Crystal & System & Functional & Remark & Thermodynamic transition level ε(-1/-2) referenced to the valence band maximum of monoclinic HfO$_2$ [eV] \\
\hline
Hf on Si's site near the interface of monoclinic HfO2(001) on amorphous SiO2 & 1.6 Å into the amorphous SiO2 from interface 2, at a site bonded to 4 O & DFT-r2SCAN & one site in one model; one charge is only metastable; includes a wider rearrangement of the stack; not converged with the cell's size; the same calculation in HSE06 missed its lab check & 4.89 \\